Calculated properties

Formula; Symmetry; System; Functional; Calculated bandgap [eV]; experimental value
V6PdSn; P3; -; hybrid DFT (HSE06); 0.00; -
Ti3SiC; Cmcm; -; hybrid DFT (HSE06); 0.00; -
CrBiTe2; R-3m; pressure: 1.5 GPa; DFT (r2SCAN); 0.00; -
Pd3TaTeSe7; Pm; +2.4% uniaxial strain along [001]; HSE06+D3(BJ); 0.00; -
C6H16O14; P-1; -; evGW0@r²SCAN; 8.21; -
Ga4NAs3; P3m1; on the lattice of Ga4NP3; DFT (r2SCAN); 0.00; -
TiAg6Al5; Cmmm; -; WC; 0.00; -
Hf6Al2PN; C2/m; on the lattice of Ti6Al2PN; DFT (PBEsol); 0.00; -
Au9CuAg2; Cmmm; -; HISS; 0.00; -
Ag2PtI3Br; Amm2; -; DFT-LDA; 0.00; -
C6H6IAs; P2_1/m; -; HSE06+D3; 3.29; -
Si2CP4; Aea2; -; DFT (r2SCAN); 0.22; -
ordered Hf0.5Zr0.5SeTe; P-3m1; -; HSE06+D3(BJ); 0.00; -
Au4CuBi4; I-42m; at 6 GPa; vdW-DF3-opt1; 0.00; -
GdYO4; Cm; -; DD-RSH-CAM; 7.12; -
ordered Hf0.8Zr0.2S1.6Te0.4; P3m1; -; DFT (PBEsol); 0.00; -
Au2Cu3; R-3m; -; DFT (PBEsol); 0.00; -
ordered In0.25Ga0.375Al0.375P; P3m1; -; hybrid DFT (HSE06); 1.91; -
Mg3P2; C2/m; -; hybrid DFT (HSE06); 2.04; Mg3P2 (Ia-3): band gap = 1.6 eV (approximate value)
Cu3ZnAl2; Imma; under biaxial strain of -3.6% in the (001) plane, other dimensions fixed; DFT (r2SCAN); 0.00; -
Rb2TeCl4I2; I4/m; -; sX-LDA; 2.08; -
HP1-SiS2; -; -; HSE06+D3; 4.33; -
Pb3Zn3S2Se4; Cm; -; DFT (r2SCAN); 1.24; -
ordered Mg0.2Hg0.8Se0.2Te0.8; R3m; at the lattice parameters of MgCd4SeTe4; hybrid DFT (HSE06); 0.00; -